Simulation summary

When Mo interstitial in a-Y2O3 (charge +1 e, most stable site in each amorphous cell, cell-averaged) is calculated with r2SCAN meta-GGA (remark: this method missed its lab check; a learned potential made the glass), the nearest-neighbor distance of Mo is 2.04 Å.
We ran r2SCAN meta-GGA on an extra Mo atom in densified amorphous SiO2 (charge 0, mean over cells' lowest sites) (remark: this method missed its lab check; the glass is a bond-switching model) and found that its nearest-neighbor distance of Mo is 1.99 Å.